Computed values

At the LAK on r2SCAN geometries level, an O atom (bonded to 2 In and 2 Zn at 1.99 to 2.20 Å) in InGaZnO4 (amorphous) (quenched structure 2, no defects) (remark: such values missed their lab check; a learned potential made the glass) shows an electric quadrupole coupling constant C_Q of the O-17 nucleus of 2.87 MHz.